DFT-HSE06 predicts that K2NpSnBr8 in P2/m, #10 has a calculated band gap of 1.5 eV.